reaction RuCp2* → Ru(Cp)* + (Cp)* on Ru(0001) precovered with 10.1 O per nm², 1.59 nm² of surface per periodic cell by RPBE//rev-vdW-DF2 (remark: DFT didn't follow the whole path; it binds differently on the clean surface; the clean surface's value is doubtful) → TS energy shift, covered minus clean surface, gas-referenced 1.04 eV
surface step N2H4* + Cl* → NH2NH* + HCl* on an Mo(110) slab carrying 5.3 preadsorbed Cl atoms per nm², 1.12 nm² of surface per periodic cell by rev-vdW-DF2 (remark: this method missed its lab check on clean surfaces' barriers; the layer rearranges into a higher form than its reference, and a lower one may exist; the clean surface's value is doubtful) → TS energy shift, covered minus clean surface, gas-referenced 0.22 eV